Calculated properties

The band of the O-H stretch of weakly hydrogen-bonded OH bonded to Si (one mode per cell) at the reacting site after the step Y-O-H* + HfCl4 → Y-O-HfCl3* + HCl (earlier: YCp3 binds at O-H and loses Cp as CpH, then H2O replaces the grafted group's Cp with OH, releasing CpH (twice)) on α-cristobalite SiO₂(101) with a single-silanol density of 4.9 nm⁻² (cell area 1.6 nm²) was studied in PBEsol (remark: not checked against measurements; another conformer than in r2SCAN+rVV10; one OH had gained or lost an atom beforehand, which the equation doesn't show; the product may have lower forms), where its absolute IR intensity A per cell (E-field perpendicular to the surface) equals 240 km/mol.